First-principles data

According to r2SCANh, ordered Hf0.5Zr0.5Mo2O8 (C2/m, No. 12) (remark: doubtful: it includes the strain energy of another functional's geometry) has an energy of mixing from ZrMo2O8 and HfMo2O8 in the C2/m structure of 0.150 meV/atom.